formula  system  theory  remark  barrier to permeation (highest point of the easiest path through the glass, relative to the free gas) [eV]  barrier to diffusion (highest point of the easiest path through the glass, relative to the lowest site) [eV]
amorphous SiO2 structure of typical density obtained via bond-switching moves  one N2 molecule, in the ring of 7 Si and 7 O forming one cell's limiting constriction, whose centre lies 2.38 Å from the nearest atom of the undistorted network, shortest contact 2.55 Å for N···O  rev-vdW-DF2 on r2SCAN+rVV10 geometries  the same calculation in r2SCAN+rVV10 missed its lab check on average over such films; the glass is a bond-switching model  0.67  0.91